Calculated properties

r²SCAN gives TiSi2 (Strukturbericht C54), (011) twin boundary, Mg on Si site (occupying the Si site 2.0 Å away from the GB plane, solute areal density 1/(1.13 nm²), shortest axis a, longest axis c) (remark: not checked against measurements) an E_seg vs. substitutional solute in bulk TiSi2 (E_seg < 0: segregation favored) of 0.02 eV.